Compound & Space group & System & Functional & Result & experiment \\
\hline
S1 Se1 W1 & P$\bar{3}$m1, No. 164 & - & PBE+D3(BJ) & unit-cell parameter a 3.214 Å; unit-cell parameter c 12.46 Å; crystallographic density D$_{x}$ 8.787 g/cm³; mean nearest-neighbour distance 2.452 Å; d$_{min}$(S–first shell) 2.413 Å; distance from sulfur to the furthest atom in its first coordination sphere 2.413 Å & - \\
zinc-blende cuprous bromide & - & +1% biaxial strain parallel to (111) & DFT-PBE & unit-cell parameter a 5.742 Å; crystallographic density D$_{x}$ 5.035 g/cm³; mean nearest-neighbour distance 2.486 Å; d$_{min}$(Cu–first shell) 2.486 Å; distance from copper to the furthest atom in its first coordination sphere 2.488 Å & unstrained CuBr (zincblende, F-43m): a = 5.691 Å; unstrained CuBr (γ, F-43m): density 5.137 g/cm³ (289 K, pycnometry) \\
Mg2 O6 Ti1 Zr1 & P4/mmm, No. 123 & P = 5 GPa, initial space group Cmmm & DFT-PBE & unit-cell parameter a 5.545 Å; unit-cell parameter c 3.961 Å; crystallographic density D$_{x}$ 3.868 g/cm³; mean nearest-neighbour distance 2.097 Å; shortest interatomic distance involving Ti 1.897 Å & - \\
Nb2 S1 Se7 W2 & P3m1, No. 156 & P = 2 GPa & PBE+D3(BJ) & unit-cell parameter a 3.305 Å; unit-cell parameter c 24.69 Å; crystallographic density D$_{x}$ 8.093 g/cm³; mean nearest-neighbour distance 2.534 Å; d$_{min}$(Se–first shell) 2.534 Å; distance from selenium to the furthest atom in its first coordination sphere 2.570 Å & - \\